DFT results

Q: What does HSE06 give for monoclinic Gd1 I2 (P2/c)?
A: The theoretical band gap is 0.00 eV.